Task: estimate the DFT-HSE06 result for chalcopyrite-type CuPN2 ((100) plane strained biaxially by +1.6%, remaining dimensions unchanged).
Answer: calculated band gap 3.41 eV

Q: What does TASK give for MgIn2GeN4 in I-42m?
A: The calculated band gap is 1.82 eV.

Q: What does mTASK give for indium β-alumina (InAl11O17) ((10-10) plane strained biaxially by +2%)?
A: The calculated band gap is 5.73 eV.

Task: estimate the PBEsol+DMFT result for A15 V3Si in Pm-3n (+2.25% shear strain between [110] and [001]).
Answer: calculated band gap 0.00 eV
Experimentally, unstrained V3Si (Pm-3n) has a band gap of 0 eV (a metal, no gap).